Calculated properties

Within RPBE//rev-vdW-DF2, 1,3-cyclohexadiene on the Mo(110) surface with 10.7 CO/nm² preadsorbed (1.12 nm² cell, chd: 1,3-cyclohexadiene) (remark: the same calculation in rev-vdW-DF2 missed its lab check on clean surfaces) is found to have an energy of adsorption (negative = exothermic) of 0.07 eV.
Within r2SCAN meta-GGA, an O atom (bonded to 1 Ga and 2 Zn at 1.83 to 1.98 Å) in amorphous Ga-Zn oxide (Ga:Zn = 1:1) (defect-free, quenched sample 4) (remark: such values missed their lab check; a learned potential made the glass) is found to have a ¹⁷O quadrupolar coupling constant C_Q of 4.83 MHz and an asymmetry parameter η of the electric field gradient tensor of 0.05.